- L12 FePd3 (space group Pm-3m), Mn substituting for Fe, 12.5% Mn: PBE density of states within about 0.4 eV of the Fermi energy 0.971 states/eV per atom, spin polarisation near the Fermi level -41.83 %, total spin magnetic moment of the cell 33.96 Bohr magnetons, maximum local spin moment 3.891 Bohr magnetons